| compound | symmetry | case | method | calculated band gap [eV] |
|---|---|---|---|---|
| AgAl3S5 | #1 | - | r2SCAN+rVV10 | 3.22 |
| Sr2HgGe | #225 | - | DFT-r2SCAN | 0.15 |
| Na2Li2PbO4 | #12 | - | DFT-r2SCAN | 1.40 |
| C3H3S2I | #2 | - | r2SCAN+D4 | 1.36 |
| Bi4SnTe7 | #164 | - | DFT-HSE06 | 0.81 |
| NaClF2 | #166 | - | DFT-HSE06 | 4.14 |
| cubic perovskite RbHgF3 | #221 | - | DFT-HSE06 | 2.33 |
| Ba2(OH)4·3H2O | #6 | - | r2SCAN+rVV10 | 4.94 |
| CsKCa2F6 | Imm2 | - | r2SCAN0 | 10.14 |
| RbBa2ThAs3 | #9 | - | DFT-HSE06 | 1.17 |
| K4Ra2PbAs4 | #185 | - | DFT-HSE06 | 0.83 |
| AgSnBr3 | #161 | - | DFT-HSE06 | 3.07 |
| OsSiSe | Pmn21 | no spin | DFT-r2SCAN | 0.82 |
| Th2CTe2 | #166 | - | DFT-HSE06 | 0.00 |
| Cu2PtSe6 | Pnnm | - | DFT-HSE06 | 0.10 |
| LiTiSi2O6 | C2/c | - | r2SCAN+U | 1.90 |